Calculated properties

bare β-Si3N4(0001) slab, etch step CHF3(g) → CHF (on 1 N) + 2 F (each on 1 Si), with the surface's Si-N parted, and Si-N and Si-N formed (CHF3 breaking its C-F bond), 1.50 nm² surface cell | transition-state theory on HSE06-D3(BJ)//r2SCAN+rVV10 (remark: not checked against measurements; the surface is metastable, as it has a lower form) | log₁₀ of the barrier-crossing rate (s⁻¹ per free site) from the gas phase at 600 °C and 1 Torr: 4.5 | barrier-crossing rate constant from the first point on the reaction path at 25 °C, expressed as log10(k/s⁻¹): 9.2 | barrier-crossing rate constant from the first point on the reaction path at 250 °C, expressed as log10(k/s⁻¹): 10.8 | barrier-crossing rate constant from the first point on the reaction path at 600 °C, expressed as log10(k/s⁻¹): 11.6